Computed values

amorphous InGaZnO4 (cooled at 3 K/ps), Zn atom (bonded to 4 O at 1.92 to 1.98 Å), defect-free, quenched sample 1 / r2SCAN with semicore states (remark: such values missed their lab check; a learned potential made the glass) / ⁶⁷Zn quadrupolar coupling constant C_Q -16.1 MHz
amorphous In-Ga-Zn-O (In:Ga:Zn = 5:1:3), Zn atom (with a share of the trapped electrons; neighbours O at 1.97, 1.97 and 2.03 Å; nearest metal In at 2.56 Å; 4.59 Å from the defect) at interstitial H (charge -1; as a hydroxyl; nearest metals Zn at 2.7 Å, In at 2.8 Å, In at 2.8 Å, In at 2.8 Å and Zn at 2.9 Å) / HSE06 on r2SCAN geometries (remark: such values missed their lab check; a learned potential made the glass; it may ionize in a larger cell; metals trap two of the electrons, and in HSE06 such forms are almost never as stable as charge +1; includes a lasting rearrangement of the glass) / ⁶⁷Zn quadrupolar coupling constant C_Q 18.6 MHz / η (EFG) 0.08
amorphous In-Ga-Zn oxide (In:Ga:Zn = 3:1:1), Zn atom (with a share of the trapped electrons; neighbours O at 1.97, 1.98 and 2.12 Å; nearest metal Ga at 2.33 Å; 3.91 Å from the defect) at interstitial H (charge -1; as a hydroxyl; nearest metals In at 2.6 Å, In at 2.6 Å, In at 3.2 Å, Ga at 3.3 Å and Zn at 3.7 Å) / LAK on r2SCAN geometries (remark: such values missed their lab check; a learned potential made the glass; metals trap two of the electrons, and in HSE06 such forms are almost never as stable as charge +1; the sign means little, as η is near 1) / ⁶⁷Zn quadrupolar coupling constant C_Q 23.2 MHz / η (EFG) 0.88
amorphous In-Ga-Zn-O (In:Ga:Zn = 1:1:4), Zn atom (bonded to 4 O; 3.14 Å from the defect) at interstitial H (charge +1; as a hydroxyl; nearest metals Zn at 2.3 Å, Ga at 2.5 Å, Zn at 2.5 Å, In at 2.6 Å and Zn at 2.9 Å) / LAK on r2SCAN geometries (remark: such values missed their lab check; a learned potential made the glass; includes a lasting rearrangement of the glass) / ⁶⁷Zn quadrupolar coupling constant C_Q 13.1 MHz
amorphous In-Ga-Zn-O (In:Ga:Zn = 1:3:2), Zn atom (bonded to 6 O; to 4 O without the defect; 3.93 Å from the defect) at an O vacancy holding one H (charge -1; as H on metal; the missing O was bonded to 1 In and 2 Ga; nearest metals Ga at 1.5 Å, Ga at 1.7 Å, In at 2.7 Å, Zn at 3.1 Å and In at 3.5 Å) / LAK on r2SCAN geometries (remark: such values missed their lab check; a learned potential made the glass; metals trap two of the electrons, and in HSE06 such forms are almost never as stable as charge +1) / ⁶⁷Zn quadrupolar coupling constant C_Q -20.6 MHz
amorphous In-Ga-Zn-O (In:Ga:Zn = 2:1:1), Zn atom (bonded to 4 O; 3.84 Å from the defect) at an O vacancy (charge 0; the missing O was bonded to 2 In and 2 Zn; nearest metals In at 1.3 Å, In at 1.8 Å, Zn at 2.3 Å, Zn at 2.7 Å and Ga at 3.5 Å) / HSE06 on r2SCAN geometries (remark: such values missed their lab check; a learned potential made the glass; includes a lasting rearrangement of the glass; the sign means little, as η is near 1) / ⁶⁷Zn quadrupolar coupling constant C_Q -17.0 MHz
amorphous In-Ga-Zn-O (In:Ga:Zn = 1:1:2), Zn atom (bonded to 4 O; 3.13 Å from the defect) at an O vacancy holding one H (charge +1; as H on metal; the missing O was bonded to 1 Ga and 2 Zn; nearest metals Zn at 1.7 Å, Zn at 1.8 Å, Ga at 2.6 Å, Zn at 3.1 Å and Ga at 3.2 Å) / LAK on r2SCAN geometries (remark: such values missed their lab check; a learned potential made the glass) / ⁶⁷Zn quadrupolar coupling constant C_Q -27.5 MHz
amorphous In-Zn oxide (In:Zn = 1:3), Zn atom (bonded to 5 O at 1.96 to 2.29 Å), defect-free, quenched sample 2 / HSE06 on r2SCAN geometries (remark: such values missed their lab check; a learned potential made the glass) / ⁶⁷Zn quadrupolar coupling constant C_Q -17.8 MHz
amorphous InZnO_x (In/Zn = 1/1), Zn atom (bonded to 4 O; 3.04 Å from the defect) at interstitial H (charge -1; as a hydroxyl; nearest metals Zn at 2.0 Å, In at 2.4 Å, In at 2.7 Å, In at 2.7 Å and In at 3.0 Å) / HSE06 on r2SCAN geometries (remark: such values missed their lab check; a learned potential made the glass; metals trap two of the electrons, and in HSE06 such forms are almost never as stable as charge +1) / ⁶⁷Zn quadrupolar coupling constant C_Q 35.7 MHz
amorphous In-Ga-Zn-O (In:Ga:Zn = 10:1:1), Zn atom (bonded to 4 O at 1.90 to 2.01 Å), quenched sample no. 1, free of defects / HSE06 on r2SCAN geometries (remark: such values missed their lab check; a learned potential made the glass; the sign means little, as η is near 1) / ⁶⁷Zn quadrupolar coupling constant C_Q -18.9 MHz
amorphous In-Ga-Zn-O (In:Ga:Zn = 2:3:1), Zn atom (bonded to 5 O; to 4 O without the defect; 2.44 Å from the defect) at interstitial H (charge -1; as a hydroxyl; nearest metals Zn at 2.4 Å, In at 2.5 Å, In at 2.5 Å, In at 2.6 Å and In at 2.9 Å) / r2SCAN (remark: such values missed their lab check; a learned potential made the glass; metals trap two of the electrons, and in HSE06 such forms are almost never as stable as charge +1; includes a lasting rearrangement of the glass; the sign means little, as η is near 1) / ⁶⁷Zn quadrupolar coupling constant C_Q -17.6 MHz / η (EFG) 0.93
amorphous In-Ga-Zn-O (In:Ga:Zn = 2:1:3), Zn atom (bonded to 4 O at 1.90 to 2.04 Å), quenched sample no. 2, free of defects / r2SCAN with semicore states (remark: such values missed their lab check; a learned potential made the glass) / ⁶⁷Zn quadrupolar coupling constant C_Q -17.4 MHz
amorphous In-Ga-Zn-O (In:Ga:Zn = 2:2:1), Zn atom (neighbours O at 1.90, 2.02, 2.07 and 2.11 Å; nearest metal In at 3.07 Å; 3.83 Å from the defect) at interstitial H (charge +1; as a hydroxyl; nearest metals Ga at 2.2 Å, Ga at 2.5 Å, Ga at 2.7 Å, In at 2.8 Å and Ga at 3.3 Å) / LAK on r2SCAN geometries (remark: such values missed their lab check; a learned potential made the glass) / ⁶⁷Zn quadrupolar coupling constant C_Q 35.2 MHz / η (EFG) 0.47
amorphous In-Ga-Zn oxide (In:Ga:Zn = 3:1:2), Zn atom (bonded to 4 O; 3.85 Å from the defect) at an O vacancy holding one H (charge +1; as H on metal; the missing O was bonded to 3 In and 1 Zn; nearest metals Zn at 1.7 Å, In at 2.2 Å, In at 2.5 Å, In at 2.6 Å and In at 3.4 Å) / HSE06 on r2SCAN geometries (remark: such values missed their lab check; a learned potential made the glass; includes a lasting rearrangement of the glass) / ⁶⁷Zn quadrupolar coupling constant C_Q -34.8 MHz
amorphous In-Ga-Zn-O (In:Ga:Zn = 5:1:6), Zn atom (bonded to 5 O; 3.90 Å from the defect) at an O vacancy holding one H (charge -1; as H on metal; the missing O was bonded to 1 In, 1 Ga and 1 Zn; nearest metals Ga at 1.6 Å, In at 2.2 Å, Zn at 2.9 Å, In at 3.3 Å and In at 3.5 Å) / LAK on r2SCAN geometries (remark: such values missed their lab check; a learned potential made the glass; it may ionize in a larger cell; metals trap two of the electrons, and in HSE06 such forms are almost never as stable as charge +1) / ⁶⁷Zn quadrupolar coupling constant C_Q -13.2 MHz
amorphous GaZnO_x (Ga/Zn = 5/1), Zn atom (bonded to 5 O at 1.95 to 2.18 Å), quenched sample no. 1, free of defects / HSE06 on r2SCAN geometries (remark: such values missed their lab check; a learned potential made the glass) / ⁶⁷Zn quadrupolar coupling constant C_Q 21.4 MHz
amorphous In-Ga-Zn-O (In:Ga:Zn = 2:1:2), Zn atom (neighbours O at 1.93, 1.96, 2.03 and 2.06 Å; nearest metal Zn at 2.97 Å; 2.26 Å from the defect) at an O vacancy (charge +2; the missing O was bonded to 1 In, 1 Ga and 1 Zn; nearest metals Zn at 2.3 Å, Ga at 2.7 Å, In at 3.0 Å, In at 3.1 Å and Ga at 3.4 Å) / LAK on r2SCAN geometries (remark: such values missed their lab check; a learned potential made the glass) / ⁶⁷Zn quadrupolar coupling constant C_Q -20.9 MHz / η (EFG) 0.47
amorphous InZnO_x (In/Zn = 5/1), Zn atom (bonded to 5 O; 2.87 Å from the defect) at an O vacancy holding one H (charge +1; as H on metal; the missing O was bonded to 4 In; nearest metals In at 2.2 Å, In at 2.3 Å, In at 2.5 Å, In at 2.7 Å and Zn at 2.9 Å) / r2SCAN (remark: such values missed their lab check; a learned potential made the glass; the sign means little, as η is near 1) / ⁶⁷Zn quadrupolar coupling constant C_Q 24.7 MHz / η (EFG) 0.95
amorphous InZnO_x (In/Zn = 1/5), Zn atom (bonded to 4 O at 1.92 to 2.12 Å) (the lower in coupling of 2 such), quenched sample no. 1, free of defects / r2SCAN (remark: such values missed their lab check; a learned potential made the glass; the sign means little, as η is near 1) / ⁶⁷Zn quadrupolar coupling constant C_Q -18.8 MHz / η (EFG) 0.96
amorphous GaZnO_x (Ga/Zn = 2/1), Zn atom (bonded to 3 O at 1.84 to 1.90 Å), quenched sample no. 2, free of defects / r2SCAN with semicore states (remark: such values missed their lab check; a learned potential made the glass) / ⁶⁷Zn quadrupolar coupling constant C_Q 63.3 MHz
amorphous In-Ga-Zn oxide (In:Ga:Zn = 4:1:1), Zn atom (bonded to 4 O; 3.76 Å from the defect) at interstitial H (charge -1; as H on metal; nearest metals In at 1.8 Å, Zn at 2.1 Å, In at 2.6 Å, Zn at 2.8 Å and In at 3.0 Å) / r2SCAN (remark: such values missed their lab check; a learned potential made the glass; usually not the lowest form at this charge) / ⁶⁷Zn quadrupolar coupling constant C_Q -18.6 MHz / η (EFG) 0.83